Q: What does r2SCAN+rVV10 give for AlInBa2Te5 (space group Cmc2_1)?
A: The B/G is 1.99, the longitudinal sound velocity vL is 3.15 km/s, the shear sound velocity is 1.73 km/s, the average elastic wave velocity vm is 1.93 km/s, the Debye temperature TD is 175 K and the minimal lattice thermal conductivity (k_min) is 0.34 W/m-K.

Q: What does r2SCAN give for NiTi2As2 (space group P6_3/mmc) (remark: metallic, and in good metals electrons carry most of the heat)?
A: The B/G is 2.27, the longitudinal sound velocity vL is 5.88 km/s, the shear sound velocity is 3.10 km/s, the average elastic wave velocity vm is 3.46 km/s, the Debye temperature TD is 415 K and the minimal lattice thermal conductivity (k_min) is 1.1 W/m-K.

Task: estimate the r2SCAN result for Pb3NiTm5 (space group P6_3/mcm) (remark: metallic, and in good metals electrons carry most of the heat).
Answer: B/G 1.75, longitudinal sound velocity vL 3.27 km/s, shear sound velocity 1.86 km/s, average elastic wave velocity vm 2.07 km/s, Debye temperature TD 210 K and minimal lattice thermal conductivity (k_min) 0.45 W/m-K

Task: estimate the r2SCAN result for PdBa2H2S10O34 (space group P-1).
Answer: B/G 2.38, longitudinal sound velocity vL 3.74 km/s, shear sound velocity 1.94 km/s, average elastic wave velocity vm 2.17 km/s, Debye temperature TD 270 K and minimal lattice thermal conductivity (k_min) 0.74 W/m-K

Task: estimate the r2SCAN result for Y8Ge5As (space group I-4) (remark: metallic, and in good metals electrons carry most of the heat).
Answer: B/G 1.70, longitudinal sound velocity vL 4.82 km/s, shear sound velocity 2.77 km/s, average elastic wave velocity vm 3.07 km/s, Debye temperature TD 315 K and minimal lattice thermal conductivity (k_min) 0.68 W/m-K

Q: What does r2SCAN give for Al2PtY (space group Cmcm) (remark: metallic, and in good metals electrons carry most of the heat)?
A: The B/G is 1.68, the longitudinal sound velocity vL is 5.03 km/s, the shear sound velocity is 2.90 km/s, the average elastic wave velocity vm is 3.22 km/s, the Debye temperature TD is 359 K and the minimal lattice thermal conductivity (k_min) is 0.85 W/m-K.

Q: What does r2SCAN give for GaZn2AuCa (space group Imm2) (remark: metallic, and in good metals electrons carry most of the heat)?
A: The B/G is 3.49, the longitudinal sound velocity vL is 3.66 km/s, the shear sound velocity is 1.67 km/s, the average elastic wave velocity vm is 1.88 km/s, the Debye temperature TD is 208 K and the minimal lattice thermal conductivity (k_min) is 0.54 W/m-K.

Q: What does r2SCAN give for Au2CuLa3 (space group Cmmm) (remark: metallic, and in good metals electrons carry most of the heat)?
A: The B/G is 3.16, the longitudinal sound velocity vL is 3.16 km/s, the shear sound velocity is 1.49 km/s, the average elastic wave velocity vm is 1.68 km/s, the Debye temperature TD is 168 K and the minimal lattice thermal conductivity (k_min) is 0.39 W/m-K.

Task: estimate the r2SCAN+rVV10 result for GaK3S3 (space group P2_1/c).
Answer: B/G 2.74, longitudinal sound velocity vL 3.74 km/s, shear sound velocity 1.85 km/s, average elastic wave velocity vm 2.08 km/s, Debye temperature TD 206 K and minimal lattice thermal conductivity (k_min) 0.46 W/m-K

Q: What does r2SCAN give for W8VNb2 (space group C2/m) (remark: metallic, and in good metals electrons carry most of the heat)?
A: The B/G is 2.26, the longitudinal sound velocity vL is 5.24 km/s, the shear sound velocity is 2.76 km/s, the average elastic wave velocity vm is 3.09 km/s, the Debye temperature TD is 365 K and the minimal lattice thermal conductivity (k_min) is 0.95 W/m-K.

Task: estimate the r2SCAN result for PtIrRuV (space group Pmmm) (remark: metallic, and in good metals electrons carry most of the heat).
Answer: B/G 1.56, longitudinal sound velocity vL 6.02 km/s, shear sound velocity 3.54 km/s, average elastic wave velocity vm 3.92 km/s, Debye temperature TD 486 K and minimal lattice thermal conductivity (k_min) 1.3 W/m-K

Task: estimate the r2SCAN result for ScNi9Sb2 (space group P4/mmm) (remark: metallic, and in good metals electrons carry most of the heat).
Answer: B/G 2.16, longitudinal sound velocity vL 5.67 km/s, shear sound velocity 3.03 km/s, average elastic wave velocity vm 3.39 km/s, Debye temperature TD 435 K and minimal lattice thermal conductivity (k_min) 1.2 W/m-K

Task: estimate the r2SCAN+U result for TaMnLaSrO6 (space group Pc).
Answer: B/G 2.27, longitudinal sound velocity vL 5.82 km/s, shear sound velocity 3.07 km/s, average elastic wave velocity vm 3.43 km/s, Debye temperature TD 431 K and minimal lattice thermal conductivity (k_min) 1.2 W/m-K

Task: estimate the r2SCAN result for Fe8Ti3Sc (space group R3m) (remark: metallic, and in good metals electrons carry most of the heat).
Answer: B/G 1.60, longitudinal sound velocity vL 6.24 km/s, shear sound velocity 3.64 km/s, average elastic wave velocity vm 4.04 km/s, Debye temperature TD 504 K and minimal lattice thermal conductivity (k_min) 1.3 W/m-K

Q: What does r2SCAN give for Ba2PN3 (space group P-1)?
A: The B/G is 2.44, the longitudinal sound velocity vL is 4.73 km/s, the shear sound velocity is 2.43 km/s, the average elastic wave velocity vm is 2.73 km/s, the Debye temperature TD is 314 K and the minimal lattice thermal conductivity (k_min) is 0.80 W/m-K.

Task: estimate the r2SCAN result for Zn5Pd6Sc (space group Cmmm) (remark: metallic, and in good metals electrons carry most of the heat).
Answer: B/G 2.81, longitudinal sound velocity vL 4.82 km/s, shear sound velocity 2.36 km/s, average elastic wave velocity vm 2.66 km/s, Debye temperature TD 324 K and minimal lattice thermal conductivity (k_min) 0.89 W/m-K

Task: estimate the r2SCAN result for Y2CrPt4Ge3 (space group P-4m2) (remark: metallic, and in good metals electrons carry most of the heat).
Answer: B/G 6.42, longitudinal sound velocity vL 3.91 km/s, shear sound velocity 1.41 km/s, average elastic wave velocity vm 1.60 km/s, Debye temperature TD 180 K and minimal lattice thermal conductivity (k_min) 0.54 W/m-K

Q: What does r2SCAN give for V2CrAg2S6 (space group C2/m)?
A: The B/G is 3.48, the longitudinal sound velocity vL is 4.39 km/s, the shear sound velocity is 2.00 km/s, the average elastic wave velocity vm is 2.26 km/s, the Debye temperature TD is 248 K and the minimal lattice thermal conductivity (k_min) is 0.64 W/m-K.

Q: What does r2SCAN+rVV10 give for C10H18N2O8Zn (space group P2_1/c)?
A: The B/G is 2.10, the longitudinal sound velocity vL is 4.43 km/s, the shear sound velocity is 2.39 km/s, the average elastic wave velocity vm is 2.67 km/s, the Debye temperature TD is 382 K and the minimal lattice thermal conductivity (k_min) is 1.2 W/m-K.

Task: estimate the r2SCAN+rVV10 result for K6CaI8 (space group Fm-3m).
Answer: B/G 1.84, longitudinal sound velocity vL 2.55 km/s, shear sound velocity 1.43 km/s, average elastic wave velocity vm 1.59 km/s, Debye temperature TD 134 K and minimal lattice thermal conductivity (k_min) 0.24 W/m-K

Q: What does r2SCAN give for RhRuCa2Si2 (space group P-4m2) (remark: metallic, and in good metals electrons carry most of the heat)?
A: The B/G is 1.46, the longitudinal sound velocity vL is 5.62 km/s, the shear sound velocity is 3.36 km/s, the average elastic wave velocity vm is 3.72 km/s, the Debye temperature TD is 410 K and the minimal lattice thermal conductivity (k_min) is 0.94 W/m-K.

Task: estimate the r2SCAN result for Ca2Pd4InSb3 (space group P-4m2) (remark: metallic, and in good metals electrons carry most of the heat).
Answer: B/G 4.55, longitudinal sound velocity vL 3.86 km/s, shear sound velocity 1.59 km/s, average elastic wave velocity vm 1.80 km/s, Debye temperature TD 191 K and minimal lattice thermal conductivity (k_min) 0.50 W/m-K

Task: estimate the r2SCAN+rVV10 result for ScMgYSe4 (space group Imma).
Answer: B/G 2.78, longitudinal sound velocity vL 4.57 km/s, shear sound velocity 2.25 km/s, average elastic wave velocity vm 2.53 km/s, Debye temperature TD 254 K and minimal lattice thermal conductivity (k_min) 0.57 W/m-K

Q: What does r2SCAN give for Zn4Ni5Mn (space group P4/mmm) (remark: metallic, and in good metals electrons carry most of the heat)?
A: The B/G is 2.61, the longitudinal sound velocity vL is 5.38 km/s, the shear sound velocity is 2.71 km/s, the average elastic wave velocity vm is 3.04 km/s, the Debye temperature TD is 398 K and the minimal lattice thermal conductivity (k_min) is 1.2 W/m-K.